Calculations on a surface Ru atom (bonded to 9 Ru, and to N of the adsorbate; 0.1 Å above the adsorbate-free surface's top heavy atom; one of 4 alike) beside the adsorbed product of the step N2H4 → NH2* + NH2* (N2H4 dissociates at its N-N bond) on clean Ru(0001) (θ = 0.99 nm⁻²) with RPBE ΔSCF on r2SCAN+rVV10 geometries (remark: the product may have lower forms) yield a Ru 3d5/2 binding energy (referenced to the Fermi level, calibrated to one measured line) of 279.84 eV and a Ru 3d5/2 chemical shift referenced to the substrate's own Ru 3d5/2 line of -0.15 eV.